First-principles data

When the (001) facet of lutetium niobate (LuNbO4) (C2/m, No. 12) (13.5 Å thin film) is calculated with DFT-r2SCAN, the ionization energy is 7.69 eV.

When neutral v_S (site 2 of 9) in a sheet of HfSn4S9Se (supercell of 30 atoms) is calculated with optB88-vdW (remark: doubtful), the ionization energy is 5.75 eV.